Computed values

Compound  Symmetry  Method  Result
In1 Mg2 Sn2  P4/mbm  DFT-r2SCAN  interband contribution to ε2 at 3 eV 9.3; interband contribution to ε2 at 5 eV 2.2
Ag1 Pb1 Tb1  P6₃mc  DFT-r2SCAN  interband contribution to ε2 at 0.5 eV 4.0; interband contribution to ε2 at 0.75 eV 12; interband contribution to ε2 at 1 eV 24; interband contribution to ε2 at 1.25 eV 17; interband contribution to ε2 at 1.5 eV 18; interband contribution to ε2 at 2 eV 30
Al1 Si1 Y1  Cmcm  DFT-r2SCAN  interband contribution to ε2 at 0.5 eV 18; interband contribution to ε2 at 0.75 eV 21; interband contribution to ε2 at 1 eV 28; interband contribution to ε2 at 1.25 eV 25; interband contribution to ε2 at 1.5 eV 25; interband contribution to ε2 at 2 eV 21
La4Al  I4/m  DFT-r2SCAN  interband contribution to ε2 at 3 eV 9.1; interband contribution to ε2 at 5 eV 4.5
CaAgZn2  Cmcm  DFT-r2SCAN  interband contribution to ε2 at 3 eV 6.0; interband contribution to ε2 at 5 eV 3.4
Ag1 Bi2 O8 Te1  C2/m  DFT-r2SCAN  interband contribution to ε2 at 0.5 eV 16; interband contribution to ε2 at 0.75 eV 13; interband contribution to ε2 at 1 eV 10; interband contribution to ε2 at 1.25 eV 5.0; interband contribution to ε2 at 1.5 eV 5.2; interband contribution to ε2 at 2 eV 3.0
Hf2 Mg1 N1 Zr1  P4/mmm  DFT-r2SCAN  interband contribution to ε2 at 0.5 eV 16; interband contribution to ε2 at 0.75 eV 22; interband contribution to ε2 at 1 eV 30; interband contribution to ε2 at 1.25 eV 24; interband contribution to ε2 at 1.5 eV 20; interband contribution to ε2 at 2 eV 18
Al3 Ni1 Sc1  Pnma  DFT-r2SCAN  interband contribution to ε2 at 0.5 eV 76; interband contribution to ε2 at 0.75 eV 41; interband contribution to ε2 at 1 eV 32; interband contribution to ε2 at 1.25 eV 27; interband contribution to ε2 at 1.5 eV 26; interband contribution to ε2 at 2 eV 18
C2 Ga1 Sc4 Sn1  P6̄m2  DFT-r2SCAN  interband contribution to ε2 at 3 eV 8.7; interband contribution to ε2 at 5 eV 7.6
Np2 Se5  P4₂/nmc  DFT-r2SCAN  interband contribution to ε2 at 3 eV 5.3; interband contribution to ε2 at 5 eV 9.7
Bi1 In5 Sn4  P4/mmm  DFT-r2SCAN  interband contribution to ε2 at 0.5 eV 83; interband contribution to ε2 at 0.75 eV 59; interband contribution to ε2 at 1 eV 49; interband contribution to ε2 at 1.25 eV 41; interband contribution to ε2 at 1.5 eV 35; interband contribution to ε2 at 2 eV 28
Hf2 P1 Sn1  R3m  DFT-r2SCAN  interband contribution to ε2 at 3 eV 17; interband contribution to ε2 at 5 eV 10
Ir2 La1 P2  P4/nmm  DFT-r2SCAN  interband contribution to ε2 at 3 eV 12; interband contribution to ε2 at 5 eV 9.9
Mg7Rh2In2  Immm  DFT-r2SCAN  interband contribution to ε2 at 0.5 eV 59; interband contribution to ε2 at 0.75 eV 54; interband contribution to ε2 at 1 eV 40; interband contribution to ε2 at 1.25 eV 26; interband contribution to ε2 at 1.5 eV 20; interband contribution to ε2 at 2 eV 18
Co1 Ni1 Sn1 Zn1  F4̄3m  DFT-r2SCAN  interband contribution to ε2 at 0.5 eV 5.9; interband contribution to ε2 at 0.75 eV 7.4; interband contribution to ε2 at 1 eV 8.8; interband contribution to ε2 at 1.25 eV 9.7; interband contribution to ε2 at 1.5 eV 11; interband contribution to ε2 at 2 eV 13
iron  P6₃/mmc  DFT-r2SCAN  interband contribution to ε2 at 0.5 eV 53; interband contribution to ε2 at 0.75 eV 42; interband contribution to ε2 at 1 eV 23; interband contribution to ε2 at 1.25 eV 16; interband contribution to ε2 at 1.5 eV 16; interband contribution to ε2 at 2 eV 17
Ge2 Pt1 Ti2  C2/m  DFT-r2SCAN  interband contribution to ε2 at 3 eV 15; interband contribution to ε2 at 5 eV 11
La3 Ni4 Y1  Pmm2  DFT-r2SCAN  interband contribution to ε2 at 3 eV 13; interband contribution to ε2 at 5 eV 6.2
In1 Rh2 Zr1  I4/mmm  DFT-r2SCAN  interband contribution to ε2 at 3 eV 19; interband contribution to ε2 at 5 eV 11
La1 Rh1 Sn1  P6̄2m  DFT-r2SCAN  interband contribution to ε2 at 0.5 eV 39; interband contribution to ε2 at 0.75 eV 22; interband contribution to ε2 at 1 eV 17; interband contribution to ε2 at 1.25 eV 19; interband contribution to ε2 at 1.5 eV 20; interband contribution to ε2 at 2 eV 21
Ag2PbPdBr8  P2/m  r²SCAN+rVV10  interband contribution to ε2 at 3 eV 2.0; interband contribution to ε2 at 5 eV 3.8
ScAlGe2  P4/mmm  DFT-r2SCAN  interband contribution to ε2 at 0.5 eV 67; interband contribution to ε2 at 0.75 eV 56; interband contribution to ε2 at 1 eV 35; interband contribution to ε2 at 1.25 eV 34; interband contribution to ε2 at 1.5 eV 31; interband contribution to ε2 at 2 eV 21
Co1 Ga2 In1  Cmcm  DFT-r2SCAN  interband contribution to ε2 at 0.5 eV 54; interband contribution to ε2 at 0.75 eV 31; interband contribution to ε2 at 1 eV 21; interband contribution to ε2 at 1.25 eV 19; interband contribution to ε2 at 1.5 eV 25; interband contribution to ε2 at 2 eV 29
C1 Cu1 Hf3  Cmcm  DFT-r2SCAN  interband contribution to ε2 at 0.5 eV 48; interband contribution to ε2 at 0.75 eV 41; interband contribution to ε2 at 1 eV 32; interband contribution to ε2 at 1.25 eV 32; interband contribution to ε2 at 1.5 eV 26; interband contribution to ε2 at 2 eV 16